Q: What does DFT-HSE06 give for wurtzite AlN with In on 4.17% of the cation sites and Y on 4.17% of the cation sites (stress-free, one quasi-random Al44In2Y2N48 cell, single domain) (remark: the same calculation in r2SCAN+rVV10 missed its lab check)?
A: The d33 piezoelectric coefficient is 6.2 pm/V, the d31 piezoelectric coefficient is -2.6 pm/V, the d15 piezoelectric coefficient is -3.1 pm/V and the piezoelectric strain coefficient d33,f of a laterally clamped film, along c is 4.55 pm/V.

Task: estimate the HSE06 (relaxed in HSE06) result for an interstitial N2 molecule in amorphous In-Ga-Zn oxide (In:Ga:Zn = 5:1:6) (at a site beside a void where it rests at charge 0 as an N2 molecule, with N bonded to Zn at 2.43 Å, and N bonded to no metal, Fermi level at the conduction band minimum, against N2 gas) (remark: a learned potential made the glass; not checked against measurements; without dispersion; one site in one model).
Answer: E_form, charge state 0 0.90 eV

Q: What does DFT-r2SCAN give for a Zn atom (bonded to 4 O; 3.22 Å from the defect) at interstitial H (charge -1; as H on metal; nearest metals Zn at 1.6 Å, Ga at 1.7 Å, Zn at 3.0 Å, Zn at 3.2 Å and Ga at 3.3 Å) in InGaZnO4 (amorphous) (remark: such values missed their lab check; a learned potential made the glass; usually not the lowest form at this charge)?
A: The ⁶⁷Zn quadrupole coupling C_Q (eQV_zz/h) is 24.1 MHz and the EFG asymmetry parameter η is 0.35.

Q: What does r²SCAN+rVV10 give for one He atom in SiO2 glass with six Si atoms per OH group (represented by Si36O75H6) (static, min.-energy site, 1 cell, d(center–nearest atom) = 2.98 Å in pristine glass, min. contact d(He···O) = 2.98 Å) (remark: the glass is a bond-switching model)?
A: The atoms-in-molecules (AIM) charge on helium is -0.01 e, the largest atomic displacement u_max (glass atoms only) is 0.01 Å and the distortion energy of the glass matrix is 0.00 eV.

Q: What does r²SCAN+rVV10 give for the Cl-capped Si(100)-(2×1) dimer surface, one Cl per dimer atom, after F substitution of 6.8 Cl per square nanometre (A = 1.18 nm² per surface cell)?
A: The back bonds broken per computational cell is 0.0.

Task: estimate the RPBE result for the Σ13 (320)[001] symmetric tilt grain boundary in bcc Mo (remark: not checked against measurements).
Answer: work of separation, W_sep 3.99 J/m²

Task: estimate the LAK + Boltzmann transport result for bcc W(110) with 4.4 × 10¹⁴ atoms/cm² of randomly deposited Cl after a post-deposition anneal (2-sample average, 114 Å² lateral cell) (remark: the same calculation in r2SCAN missed its lab check).
Answer: 1 - p (0 for a specular surface) 0.412, current-direction-averaged slope of film resistivity versus inverse thickness per surface, thick-film limit 6.73 μΩ cm nm, resistivity increase due to surface scattering times film thickness, per surface, for thick films carrying current along [001] 8.15 μΩ cm nm and resistivity increase due to surface scattering times film thickness, per surface, for thick films carrying current along [1-10] 5.30 μΩ cm nm

Q: What does r²SCAN+rVV10 give for the reaction SiH2CH3* → SiH(CH3)* + H* (decomposition of an adsorbed fragment; the group's H moves to a surface Si atom that is three or more bonds from its site, and its Si atom bonds to a surface Ge atom that is two bonds from its site) at the two atoms of one dimer (Si-SiH2CH3 and Si-H) on otherwise clean Si0.5Ge0.5(001)-2×1, strained to the lattice of Si (−2.0%) (2.36 nm² cell) (remark: a state with two lone dangling bonds may have a lower, spin-polarized form; one random arrangement of the alloy)?
A: The H-Si internuclear distance across the new bond in the optimized product structure is 1.49 Å and the Si-Ge internuclear distance across the new bond in the optimized product structure is 2.48 Å.

Task: estimate the transition-state theory on RPBE//r²SCAN+rVV10 result for the reaction O-MoCl4* + H2O + H2O → O-MoCl3(OH)* + HCl + H2O (co-reactant's ligand exchange; following O-H* + MoCl5 → O-MoCl4* + HCl; the grafted Mo is bonded to one O of the surface) on α-cristobalite SiO2(101) with 4.9 single Si-OH groups per nm² (lateral cell area of 1.63 nm²) (remark: r2SCAN+rVV10 missed its lab check on barriers; the products lie above the transition state; the saddle may be that of another motion).
Answer: log10(k/s⁻¹) from an intermediate at 100 °C 4.3, log10(k/s⁻¹) from an intermediate at 200 °C 6.5, log10(k/s⁻¹) from an intermediate at 300 °C 7.9 and log10(k/s⁻¹) from an intermediate at 400 °C 8.9

Q: What does DFT (LDA) give for orthorhombic Pca2_1 HfO2 with Y and Si on 6.25% and 3.12% of the cation sites and compensating V_O on 1.56% of the O sites (zero external stress, single Hf29Y2SiO63 SQS cell, concerted ferroelectric switching via tetragonal geometry) (remark: not checked against measurements)?
A: The ferroelectric switching barrier is 53.4 meV per formula unit, the energy offset of the reversed-polarization state from the starting state, without dopant migration is 33.7 meV per formula unit and the switched charge density along c divided by two (Ps) is 48.3 μC cm⁻².

Q: What does ωB97X-D3(BJ) give for the gas-phase reaction NH3 + cyclo[OSiH2OSiH2OSiH2OSiH2] → NH2SiH2OSiH2OSiH2OSiH2OH (second reactant: a molecular model of a siloxane ring of four Si; surface modeled: silica)?
A: The Si Hirshfeld charge (reaction site, product) is 0.44 e.

Task: estimate the PBE0-D3(BJ)//ωB97X-D3(BJ) result for the gas-phase dissociative electron attachment e⁻ + SnH2Et → SnH2 + C2H5⁻ (remark: not checked against measurements).
Answer: thermodynamic threshold (T = 0 K) 1.95 eV

Q: What does ωB97M-V/SMD//B3LYP-D4 give for the third transition state in the aqueous cleavage of the Ge-O bond of Ge(OH)3-OSiH3 (a cluster model of SiGe's oxide) by HCl (3 further explicit waters, etchant at 1 mol/L, its parts already together, associative path; at this point: Ge-O breaks)?
A: The Ge-O WBO (bond to leaving group) is 0.18, the IAO atomic charge at the Ge centre is 1.60 e and the IAO charge on the leaving O is -0.88 e.

Task: estimate the scalar-relativistic r²SCAN result for an isolated neutral Zn–Cs atom pair (collision treated classically, repulsive wall only, lowest state found, as a function of relative translational energy) (remark: not checked against measurements).
Answer: diffusion cross section at 100 eV 4.68 Å², diffusion cross section at 300 eV 2.91 Å², diffusion cross section at 1000 eV 1.63 Å² and diffusion cross section at 3000 eV 0.860 Å²

Q: What does HSE06 ΔSCF on r²SCAN+rVV10 geometries give for a surface N atom (bonded to 2 H and Si, and to N of the adsorbate; level with the adsorbate-free surface's top heavy atom) beside intact adsorbed NH on NH2- and NH-covered beta-phase Si3N4(0001) (6.0 and 6.0 per nm², respectively) (areal coverage of 0.67 per square nanometer) (remark: its lab check passed, but had no case like this; at best metastable, as a reacted form is lower)?
A: The EB(N 1s) (adsorbate-free surface E_vac = 0, calibrated to one experimental line) is 405.27 eV and the N 1s binding energy shift relative to the substrate peak is 4.84 eV.

Task: estimate the DFT-PBEsol result for HfO2 in the polar orthorhombic Pca2_1 phase (coherent (nucleation-free) switching via the tetragonal phase, (011) film, -1% biaxial strain) (remark: the same calculation in r2SCAN+rVV10 missed its lab check; real films switch at far lower fields).
Answer: ideal coercive field from the steepest point of the switching energy profile, forward 18.1 MV/cm and Ec,int from the path's maximum slope, backward direction 18.0 MV/cm

Task: estimate the r²SCAN+rVV10 result for the etch step (*Ge)(*GeH)2GeH + H2(g) → (*Ge)(*GeH)GeH2 + *GeH2 (H2 breaking the Ge-Ge chain bond) on hydrogen-terminated germanium (110) with one Ge-H bond per top-layer atom (1.36 nm² slab model) (remark: this method missed its lab check on barriers).
Answer: intrinsic activation barrier (referenced to the adsorbed reactants) 2.87 eV, E(TS) − E(separated reactants) 2.84 eV and reverse barrier height 1.89 eV

Q: What does transition-state theory on ωB97M-V//r²SCAN+rVV10 give for the reaction NH2* + H* → NH* + H2(g) (elimination from an adsorbed fragment; the group's H leaves with the other site's H) at two neighbouring top atoms (Ga-NH2 and Ga-H) on H-precovered GaN(0001), reaction site excepted (θ_H = 0.75 ML, cell area 1.05 nm²) (remark: not checked against measurements; the surface rearranged as it relaxed)?
A: The base-10 logarithm of the barrier-crossing rate constant in s⁻¹ at 700 °C is 3.3, the base-10 logarithm of the barrier-crossing rate constant in s⁻¹ at 900 °C is 5.0 and the base-10 logarithm of the barrier-crossing rate constant in s⁻¹ at 1100 °C is 6.3.

Q: What does r²SCAN+rVV10 give for ZnO (wurtzite), Ca content 8.33% of cation sites (fully relaxed, single Zn44Ca4O48 SQS) (remark: not checked against measurements)?
A: The static relative permittivity εr normal to c at constant strain is 8.54 and the κ33 (static, fixed strain) is 9.66.

Q: What does ωB97M-V/SMD//B3LYP-D4 give for the cleavage of the Si–N bond of the silicon nitride cluster model Si(NH2)(OH)2-N(SiH3)2 by HF in aqueous solution (3 added explicit waters, c(etchant) = 1 mol/L, along the associative path) (remark: this method missed its lab check; the change with temperature is unreliable; probably overstates the barrier, as another protonated group would leave first; a lower path may exist; ωB97M-V's Si-N barriers are far below those from measured etch rates)?
A: The activation free energy at 80 °C (largest rise from the reactants or any earlier minimum) is 78.2 kJ mol⁻¹ and the log₁₀(k_TST/s⁻¹) per bond (80 °C, [etchant] = 1 M) is 1.3.

Task: estimate the ωB97M-V//ωB97X-D3(BJ) result for the gas-phase ligand-exchange reaction MoO2Cl2 + SiH2I2 → MoO2ClI + SiH2ClI (remark: not checked against measurements).
Answer: activation enthalpy at 298 K relative to the separated reactants on the singlet surface 92.8 kJ mol⁻¹

Task: estimate the scalar-relativistic PBE0 result for an isolated neutral Ni–Tl atom pair (lowest state found, E(AB) − E(A) − E(B)) (remark: not checked against measurements).
Answer: potential energy of interaction with the atoms 0.35 Å apart 7987.3 eV, potential energy of interaction with the atoms 0.4 Å apart 5453.4 eV, potential energy of interaction with the atoms 0.45 Å apart 3852.9 eV, potential energy of interaction with the atoms 0.5 Å apart 2778.0 eV, potential energy of interaction with the atoms 0.6 Å apart 1470.6 eV and potential energy of interaction with the atoms 0.7 Å apart 814.3 eV

Task: estimate the r²SCAN+rVV10 result for the short-circuited V/PbTiO3/V heterostructure (tetragonal P4mm film, all layers (001)-oriented) (16 cation planes thick, ending in TiO2 below and PbO above, bcc V strained to fit the film, abrupt single-domain model, polarized away from the top interface, at the interface that the polarization points away from) (remark: not checked against measurements; the electrode is strained by up to 7.9%).
Answer: film–electrode spacing, measured from the outermost cations to the first electrode plane 2.50 Å, buckling of the first electrode layer 0.57 Å, Q_Bader/A of the electrode's nearer half 3.44 e/nm², mean Bader charge on the outermost oxygen atoms of the film -1.21 e and signed distance from the film's outermost cation plane to its outermost oxygen atom (outward positive) 0.46 Å

Task: estimate the r²SCAN+rVV10 result for P21/c HfO2 with 18.8% of the cations replaced by Dy, charge-balanced by O vacancies at 4.69% site concentration (fully relaxed, single Hf26Dy6O61 SQS).
Answer: monoclinic cell angle 98.6 deg and cell volume per cation 35.35 Å3

Task: estimate the r²SCAN + Landauer transport result for the Cu-decorated Σ9 (221)[1-10] symmetric tilt grain boundary in fcc Rh (substitutional at Rh site, 1.15 solute atoms/nm²) (remark: this method missed its lab check on pure metals' clean boundaries; may not be converged).
Answer: additional specific resistance due to the solute 0.048 fΩ m², Sharvin-corrected specific resistance 0.452 fΩ m², mean electron reflectance 50.5 % and conductance per area from the Landauer formula 1.117 ×10¹⁵ S/m²

Q: What does r²SCAN+rVV10 give for polar orthorhombic (Pca21) ZrO2 with Mg on 3.12% of the cation sites and compensating vacancies on 1.56% of the O sites (uniform cation-plane-crossing switching path through Pbcm (oxygen crosses), (111) film, ε_biax = +2%, one quasirandom Zr31MgO63 cell) (remark: this method missed its lab check; real films switch at far lower fields)?
A: The ideal coercive field from the steepest point of the switching energy profile, forward is 15.1 MV/cm and the Ec,int from the path's maximum slope, backward direction is 13.9 MV/cm.

Q: What does r²SCAN+rVV10 give for the 10-cation-layer free-standing (110) slab of NaCl-type MgO (Fm-3m) (2×2 supercell, 1 H2O adsorbed on each surface per 50 Å² cell) (remark: not checked against measurements; sensitive to the arrangement of H; the k-mesh can miss a band edge)?
A: The ionization energy averaged over both surfaces is 4.90 eV, the electron affinity averaged over both surfaces is 1.81 eV and the calculated E_gap (counting any surface states) is 3.10 eV.

Task: estimate the scalar-relativistic Hartree-Fock result for an isolated pair of neutral O and Ti atoms (lowest electronic state found, head-on collision, by centre-of-mass energy) (remark: not checked against measurements).
Answer: distance of closest approach at 1000 eV 0.3631 Å and distance of closest approach at 3000 eV 0.2234 Å

Task: estimate the DFT-PBEsol result for polar orthorhombic (Pca21) Hf0.5Zr0.5O2 with Ca on 6.25% of the cation sites and compensating vacancies on 3.12% of the O sites (stress-free cell, one SQS of composition Hf15Zr15Ca2O62, uniform +P to -P reversal, polar ↔ spacer layers) (remark: the same calculation in r2SCAN+rVV10 missed its lab check; real films switch at far lower fields).
Answer: ideal coercive field from the steepest point of the switching energy profile, forward 7.6 MV/cm and Ec,int from the path's maximum slope, backward direction 3.4 MV/cm

Task: estimate the r²SCAN+rVV10//rev-vdW-DF2 result for the bond scission of adsorbed CCHCH(O)CHCC that gives CCHCH(O)CCC* and H* on ruthenium (10-11) (remark: the same calculation in rev-vdW-DF2 missed its lab check).
Answer: activation energy (Ea) relative to the adsorbed reactant state 1.54 eV

Task: estimate the DFT-PBEsol result for GaN in the flat-layer P6_3/mmc-type hexagonal structure (planarity imposed), 16.7% of cation sites occupied by In (fully relaxed, single Ga40In8N48 SQS) (remark: not checked against measurements).
Answer: cell parameter a 3.372 Å and unit-cell parameter c 4.797 Å

Q: What does r²SCAN + T-matrix and Boltzmann transport give for substitutional Al on the B site (AlB) in c-BAs (charge state 0, defect concentration 1×10²⁰ cm⁻³, T = 300 K, within the RTA) (remark: this method missed its lab check)?
A: The frequency below which phonons carry 50% of the heat is 3.4 THz and the phonon MFP at 50% thermal conductivity accumulation is 260 nm.